| Compound | System | Method | Remark | Calculated VBM-referenced mean energy of the in-gap impurity band (IB) for minority spin [eV] | Calculated lowest energy of the in-gap impurity band in the minority-spin channel with respect to the valence band edge [eV] | Calculated in-gap IB maximum, E$_{max}$ − E$_v$ (minority spin) [eV] | Electron filling of the in-gap impurity band (minority spin) [%] | in-gap IB weight on O (minority spin, ↓) [%] | Fraction of the minority-spin in-gap impurity band localized on the nearest neighbors of O [%] |
|---|---|---|---|---|---|---|---|---|---|
| F-43m 3C-SiC with 1.56% O occupancy of the Si site (7.6×10²⁰ cm⁻³) | neutral dopants in a periodic supercell, undoped r2SCAN lattice parameters, C$_{2v}$ site symmetry, without SOC | r²SCAN | not checked against measurements | 1.66 | 1.37 | 1.78 | 0.0 | 9 | 44 |